compound	symmetry	system	method	remark	result
SiC	P63mc	Mo on Si's site at the C core of the basal 30° Shockley partial, 4H polytype, Burgers vector 1/3⟨1-100⟩, line along ⟨11-20⟩, glide plane (0001), core structure: glide set, with its core atoms paired along the line, one defect per 12.3 Å of line	r2SCAN	this method missed its lab check in Si	defect–dislocation interaction energy at defect charge q = 0, with attraction counted as positive 1.24 eV; defect–dislocation interaction energy at defect charge q = +1, with attraction counted as positive 1.16 eV
gallium(III) antimonide (GaSb)	F4̄3m, no. 216	Ga-site Be at the 30° Sb-core Shockley partial, Burgers vector 1/6⟨112⟩, line along ⟨110⟩, glide plane (111), core structure: glide set, with its core atoms paired along the line, one defect per 17.3 Å of line	HSE06 on r2SCAN geometries	the same calculation in r2SCAN missed its lab check in Si; includes the potential of a charged line, which depends on the cell; an electronic state is unsure	binding energy to the dislocation (positive = attractive) at a Fermi level 0.1 eV above the VBM 0.20 eV; binding energy to the dislocation (positive = attractive) at a Fermi level 0.65 eV above the VBM 0.20 eV
InP	F-43m	interstitial Cu at the P core of the 30° Shockley partial, Burgers vector 1/6⟨112⟩, line along ⟨110⟩, glide plane (111), core structure: glide set, with its core atoms paired along the line, one defect per 16.7 Å of line	HSE06 on r2SCAN geometries	the same calculation in r2SCAN missed its lab check in Si; includes the potential of a charged line, which depends on the cell	E_b to the dislocation (E_b > 0 attractive), E_F at midgap, q_core = -1, q_bulk = +1 0.56 eV; defect–dislocation interaction energy at defect charge q = +1, with attraction counted as positive 0.11 eV
elemental silicon (Si)	Fd3̄m, no. 227	interstitial Na in the core of the full 60° dislocation, Burgers vector 1/2⟨110⟩, line along ⟨110⟩, glide plane (111), core structure: glide set, with a 5/7 ring and its core atoms paired along the line, one defect per 15.4 Å of line	dielectric-dependent r2SCAN hybrid on r2SCAN geometries	the same calculation in r2SCAN missed its lab check	defect–dislocation interaction energy at defect charge q = +1, with attraction counted as positive 1.95 eV
GaN	P63mc	Ca on Ga's site at the threading screw (c-type) dislocation, Burgers vector [0001], line along [0001], lowest core structure found, one defect per 10.4 Å of line	HSE06 on r2SCAN geometries	the same calculation in r2SCAN missed its lab check in Si	binding energy to the dislocation (positive = attractive) at a Fermi level 1.36 eV above the VBM 2.41 eV; binding energy to the dislocation (positive = attractive) at a Fermi level 3.07 eV above the VBM 1.73 eV
gallium(III) arsenide (GaAs)	F4̄3m, no. 216	Si replacing As at the Ga-core Frank partial of vacancy type, b = 1/3⟨111⟩, line direction ⟨110⟩, stacking fault on (111), lowest-energy core structure found, one defect per 16.0 Å of dislocation line	r2SCAN	this method missed its lab check in Si; includes the potential of a charged line, which depends on the cell	defect–dislocation interaction energy at defect charge q = -1, with attraction counted as positive 0.24 eV
germanium (Ge)	Fd3̄m, no. 227	Pb_Ge at the 90° Shockley partial, Burgers vector 1/6⟨112⟩, line along ⟨110⟩, glide plane (111), core structure: glide set, with the double-period reconstruction, one defect per 16.1 Å of line	dielectric-dependent r2SCAN hybrid on r2SCAN geometries	the same calculation in r2SCAN missed its lab check in Si; an electronic state is unsure	defect–dislocation interaction energy at defect charge q = 0, with attraction counted as positive 0.52 eV
aluminium nitride (AlN)	P6₃mc, no. 186	interstitial H at the core of the pure screw threading dislocation with b = [0001], b = [0001], line direction [0001], lowest-energy core found, one defect every 10.0 Å along the line	HSE06 on r2SCAN geometries	the same calculation in r2SCAN missed its lab check in Si	defect–dislocation interaction energy at defect charge q = +1, with attraction counted as positive 2.36 eV; defect–dislocation interaction energy at defect charge q = -1, with attraction counted as positive 2.47 eV
aluminium antimonide (AlSb)	F4̄3m, no. 216	Al-site Au at the 30° Sb-core Shockley partial, Burgers vector 1/6⟨112⟩, line along ⟨110⟩, glide plane (111), core structure: glide set, with its core atoms paired along the line, one defect per 17.5 Å of line	HSE06 on r2SCAN geometries	the same calculation in r2SCAN missed its lab check in Si; includes the potential of a charged line, which depends on the cell	E_b to the dislocation (E_b > 0 attractive), E_F at midgap, q_core = -1, q_bulk = -2 0.78 eV; defect–dislocation interaction energy at defect charge q = -1, with attraction counted as positive 0.93 eV; defect–dislocation interaction energy at defect charge q = -2, with attraction counted as positive 0.71 eV
gallium(III) phosphide (GaP)	F4̄3m, no. 216	P-site O at the 30° Ga-core Shockley partial, Burgers vector 1/6⟨112⟩, line along ⟨110⟩, glide plane (111), core structure: glide set, with its core atoms paired along the line, one defect per 15.4 Å of line	r2SCAN	this method missed its lab check in Si; includes the potential of a charged line, which depends on the cell	defect–dislocation interaction energy at defect charge q = +1, with attraction counted as positive 0.86 eV; defect–dislocation interaction energy at defect charge q = -1, with attraction counted as positive 0.79 eV
tantalum metal (Ta)	Im3̄m, no. 229	substitutional Ir on the Ta site at the 1/2⟨111⟩ 71° mixed dislocation, 1/2⟨111⟩(110) slip system, dislocation line along ⟨111⟩, one defect every 8.5 Å along the dislocation	r2SCAN on PBEsol geometries	this method missed its lab check	binding energy to the dislocation (positive = attractive) 0.31 eV
Au	Fm-3m	Re on Au's site at the 1/2⟨110⟩ 60° dislocation, Burgers vector 1/2⟨110⟩, line along ⟨110⟩, glide plane (111), one defect per 8.7 Å of line	PBEsol	the same calculation in r2SCAN missed its lab check in other metals; only the best place tried, as it's hardly bound or is repelled	binding energy to the dislocation (positive = attractive) 0.01 eV
carbon (C)	Fd3̄m, no. 227	He on an interstitial site at the Shockley partial with a 30° angle between Burgers vector and dislocation line, Burgers vector 1/6⟨112⟩, line along ⟨110⟩, glide plane (111), core structure: glide set, with its core atoms paired along the line, one defect per 10.1 Å of line	HSE06 on r2SCAN geometries	the same calculation in r2SCAN missed its lab check in Si	binding energy to the dislocation (positive = attractive) at a Fermi level 0.07 eV above the VBM 3.41 eV; binding energy to the dislocation (positive = attractive) at a Fermi level 5.13 eV above the VBM 3.41 eV